DFT results

formula  case  theory  remark  result
filled Re3B-type V3PN  -  RPBE  not checked against measurements  G/A (ballistic) across (111) 0.774 ×10¹⁵ S/m²; ballistic conductance per area, mean over all planes 0.711 ×10¹⁵ S/m²
gas-phase ion-pair formation e⁻ + TiCp → Ti⁺ + Cp⁻ + e⁻  -  PBE0-D3(BJ)//ωB97X-D3(BJ)  not checked against measurements; a ground state's spin is unsure  reaction threshold energy from thermochemistry at 0 K 8.47 eV
clean (0001) surface of ruthenium  reaction HfI4 → HfI3* + I* at a full inhibitor layer of aniline (bound by aniline → C6H6N* + ½ H2; 1.9 per nm²), less one molecule per cell,, cell footprint 1.57 nm², gas pressure set to 10 Pa  transition-state theory on rev-vdW-DF2//r²SCAN+rVV10  not checked against measurements; other bonds change too; with estimated vibrations  Arrhenius parameter Ea for the rate constant from the adsorbed state at 250 °C 0.11 eV; log10 of the surface reaction rate constant relative to the adsorbed state, k in s⁻¹, T = 250 °C 12.0; log10(k_−1/s⁻¹) for the reverse step at 250 °C 11.5; log10 of the site-normalized forward reaction rate in s⁻¹ at 250 °C, treating the reaction as irreversible 3.9
aqueous cleavage of the Si-O bond of Si(OCH3)2(CH2OC(O)(CH2CH2CH3))-OCH3 by OH⁻  with 3 extra explicit water molecules and 1 M etchant, via an associative route  r²SCAN-D4/SMD//B3LYP-D4  this method missed its lab check; the change with temperature is unreliable  log10 of the per-bond transition state theory rate in s⁻¹ at 80 °C in 1 M etchant 2.7
amorphous InGaZnO4 of low density (5.53 g/cm³)  In atom (neighbours O at 2.09, 2.15, 2.17, 2.19, 2.20 and 2.49 Å; nearest metal In at 3.25 Å; 2.77 Å from the defect) at interstitial H (charge +1; as a hydroxyl; nearest metals In at 2.6 Å, Zn at 2.7 Å, In at 2.8 Å, Ga at 3.0 Å and In at 3.1 Å)  r²SCAN ΔSCF  not checked against measurements; a learned potential made the glass; without the cell's charged background, about 0.2 eV higher per unit of positive charge  In 3d core-level binding energy shift relative to the In average in the defect-free film -0.07 eV
Si  substitutional C atom adjacent to an interstitial Cr atom, charge state 0, Cs symmetry  RPBE at r²SCAN's lattice  further local modes may be missing  mean bond length d_C–Si from the defect C to its 3 nearest Si atoms (64-atom host supercell, 1×1×1 k-mesh) 1.955 angstrom
HCHO* → HCO* + H* on Rh(111)  -  rev-vdW-DF2  -  transition-state C–H bond length for the bond being broken 1.40 angstrom; imaginary frequency of the transition state (magnitude, rigid slab) 443 cm^-1; net QTAIM charge on the adsorbate in the transition state -0.38 e; ΔZPE‡ (forward) -0.14 eV
Cu(acac)2* + O* → Cu(CH3C(O)CHC(CH2)O)(acac)* + OH* on Cu(111)  acac: acetylacetonate  harmonic transition-state theory on RPBE//rev-vdW-DF2  the barrier may be too low, as DFT didn't follow the whole path; a lower minimum lies just before the saddle  200 °C forward rate constant per site at unit coverages, log10(k/s⁻¹) 7.2; 300 °C forward rate constant per site at unit coverages, log10(k/s⁻¹) 8.1; 400 °C forward rate constant per site at unit coverages, log10(k/s⁻¹) 8.7